Computed values

1. Mn3Fe3Ni4 [P4/mmm], (110) surface, 5.2 Å film: HISS density of states within about 0.2 eV of the Fermi level 0.164 states/eV per atom, spin polarisation near the Fermi level 57.24 %, largest spin moment on one atom 4.288 μB
2. LaNiO3 [R-3c], Hf substituting for Ni, 12.5% Hf: r²SCAN density of states within about 0.4 eV of the Fermi level 0.243 states/eV per atom
3. V$_2$AlN [P6$_3$/mmc], neutral aluminum vacancy, 32-atom cell: PBEsol+DMFT largest lasting moment of a d shell in the paramagnet 0.223 μB, largest instantaneous moment of a d shell 1.850 μB
4. Ni$_3$PtTiSi$_3$ [Cmm2]: PET-OMat-S (machine-learned potential) (remark: doubtful: the cell and its end members may not have kept one structure) energy of mixing from Ni4TiSi3 and Pt4TiSi3 in the Cmm2 structure 36.26 meV/atom
5. La$_3$InSn$_3$ [P-1], neutral indium vacancy, 28-atom cell: GGA-PBEsol density of states within about 0.4 eV of the Fermi level 0.766 states/eV per atom
6. Ba$_4$SrGaAl$_5$ [P-6m2]: r2SCAN-L density of states within about 0.4 eV of the Fermi level 0.655 states/eV per atom
7. LuSn$_2$ (001) surface [Cmcm], 8.5 Å film: HSE12 work function 4.01 eV
8. RuPt$_2$Al$_4$ [R-3m], cobalt at the platinum position, 1 in 8: LDA (remark: doubtful: it includes the strain energy of another functional's geometry) substitution energy 1.66 eV
9. CuAlSe$_2$ [P4$_2$/m]: r2SCAN+D3(BJ)-ATM theoretical widest gap near the Fermi level 2.897 eV, theoretical gap between filled and empty levels 2.897 eV [observed: CuAlSe2 (I-42d): band gap 2.7 eV]
10. RhPd3 [I4/mmm], (100) surface, 5.8 Å film: GGA-PBEsol (remark: doubtful: the average over energy may be far from the value at the Fermi level itself, and can even change the other way) density of states within about 0.2 eV of the Fermi level 1.996 states/eV per atom
11. ScMnRh2 [Fm-3m], Au substituting for Rh, 1 in 16: LDA (remark: doubtful) net spin moment of the cell 35.86 μB
12. Nb$_2$MoCu [P4/mmm]: WC density of states within about 0.4 eV of the Fermi level 0.765 states/eV per atom
13. ζ-Cu$_{10}$Sn$_3$ [P6$_3$/m], lead at the tin position, 1 in 6: GGA-PBEsol density of states within about 0.4 eV of the Fermi level 0.236 states/eV per atom
14. Mg2Al2Se5 [P-3m1], Sn substituting for Al, 1 in 8: MS1 (remark: doubtful: the moment doesn't fit the electron count, so bands are partly filled on this k-mesh) net spin moment of the cell 0.556 μB, largest spin moment on one atom 0.133 μB
15. Y$_2$AgSn [P4/mmm]: GGA-PBEsol density of states within about 0.4 eV of the Fermi level 0.801 states/eV per atom, shear modulus (Hill average) 24.93 GPa, Young's modulus (Hill average) 67.01 GPa, elastic constant C11 109.3 GPa, elastic constant C12 36.73 GPa, elastic constant C13 66.80 GPa
16. Zr$_5$Sb$_3$Se [P6$_3$/mcm], neutral antimony vacancy, 36-atom cell, from the pure elements: GGA-PBEsol formation energy 3.30 eV
17. GaAl2Te3 [C2/m]: TASK electron effective mass 0.39 m_e
18. La$_6$RhCo$_2$ (11-20) surface [P-31m], 10.4 Å film: GGA-PBEsol work function 2.65 eV
19. ordered In$_{0.75}$Ga$_{0.25}$Te$_{0.5}$Se$_{0.5}$ [Pm], ultrathin sheet, 1 layer: PET-OMat-S+D3(BJ) (machine-learned potential) formation energy -0.31 eV/atom
20. TiCu2 [P63/mmc], (10-10) surface, 12.5 Å film: GGA-PBEsol density of states within about 0.2 eV of the Fermi level 1.073 states/eV per atom, spin polarisation near the Fermi level 17.08 %, largest spin moment on one atom 0.900 μB
21. Mo2AsP [Pmc21]: HSE formation energy -0.45 eV/atom
22. ordered Ba$_{0.5}$Ca$_{0.5}$Au (110) surface [Fm-3m], 10.7 Å film: LDA work function 1.78 eV
23. cubic LaMn$_7$O$_{12}$, neutral oxygen vacancy, 40-atom cell: r²SCAN density of states within about 0.4 eV of the Fermi level 0.181 states/eV per atom, spin polarisation near the Fermi level 80.77 %, net spin moment of the cell 56 μB, largest spin moment on one atom 3.943 μB
24. ordered In$_{0.8}$Ga$_{0.2}$Te (010) surface [Immm], 12.3 Å film: GGA-PBEsol work function 4.40 eV
25. ZnMnSiO5 [P-1]: TM (remark: not the ground state) largest spin moment on one atom 2.727 μB
26. ordered ZrW$_{0.5}$Mo$_{1.5}$ [R-3m], titanium at the tungsten position, 1 in 4: r2SCAN+SOC substitution energy -0.03 eV
27. Co$_7$NiCu$_4$ [P3m1]: GGA-PBEsol elastic constant C13 113.3 GPa, elastic constant C33 375.5 GPa, elastic constant C44 68.29 GPa, largest spin moment on one atom 1.668 μB, Poisson's ratio (Hill average) 0.318
28. bcc Mo, substitutional lithium impurity, 1 in 32: LDA (remark: doubtful: it includes the strain energy of another functional's geometry) substitution energy 0.88 eV
29. BaPtBi (11-20) surface [P6$_3$/mmc], 7.0 Å film: GGA-PBEsol density of states within about 0.4 eV of the Fermi level 0.992 states/eV per atom
30. Pt9ZnIn2 [P4/mmm], Au substituting for Pt (site 1 of 4), 1 in 18: GGA-PBEsol lattice constant a 3.976 Å, lattice constant c 11.80 Å, mean distance from the doped site to its 12 nearest neighbours 2.770 Å, change in volume per atom 0.539 %
31. La2OSe2 [Cmcm]: SevenNet-l3i5+D3(BJ) (machine-learned potential) volume 24.1 Å³/atom
32. IrBiTe (001) surface [P2$_1$3], 16.3 Å film: HSE12 theoretical smallest direct gap 0.980 eV